r2SCAN gives Ti<sub>4</sub>Ni<sub>4</sub>Ge<sub>7</sub> in I4/mmm a bulk modulus of 160 GPa.